1. rhombohedral CdK4Br6 in R-3c, point defect V_{K}[0] (6-fold site), 44-atom host supercell: r2SCAN+D3(BJ)-ATM theoretical largest energy gap near the Fermi level 3.936 eV, theoretical HOMO-LUMO energy gap ΔEHL 0.000 eV
2. rhombohedral ordered OsSi0.25Ge0.75 in R3: HSEsol (remark: doubtful: it includes the strain energy of another functional's geometry) enthalpy of mixing ΔH_mix from the P213 end members OsGe and OsSi 9.173 meV per atom
3. wurtzite-derived BeSiN2, point defect Sn_{Si}, 1 of 8 replaced: r2SCAN length of lattice vector a 5.039 Å, b-axis lattice constant 5.805 Å, unit-cell edge length c 4.728 Å, ⟨d⟩ from the doped site to its 4 NNs 2.001 Å, ΔV_atom/V_atom 3.706 %
4. hexagonal Ag3Ca3AsSb2 in P-62m: SCAN+rVV10 volume per atom 23.2 Å3/atom